Calculated properties

OH-terminated amorphous SiO2 (4.1 OH nm⁻²), tetrakis(dimethylamido)hafnium adsorbed on a full inhibitor layer of benzotriazole (bound by benzotriazole + OH* → C6H4N3* + H2O; 2.1 per nm²), less one molecule per cell,, at a gas pressure of 10 Pa, in a 1.45 nm² simulation cell | transition-state theory on ωB97M-V//r²SCAN+rVV10 (remark: not checked against measurements; one patch of a glass that a learned potential made; the reference layer relaxed to a lower form; the slab has a lower form; with estimated vibrations) | lg θ_eq for molecular adsorption at 250 °C, with no reactions considered: -6.8
one Cl atom replacing one O atom in a-InGaZnO4, charge -1, as a chloride ion, with two electrons trapped near it, with Cl bonded to Zn at 2.49 Å, In at 2.76 Å, In at 2.99 Å | r2SCAN (remark: a learned potential made the glass; the ion has left its site, so it's more like an interstitial near a neutral vacancy; in a larger cell the conduction band may take its electrons) | harmonic frequency of the defect's highest localized mode with the host clamped: 226 cm-1 | net charge on that Cl (Bader partitioning): -0.72 e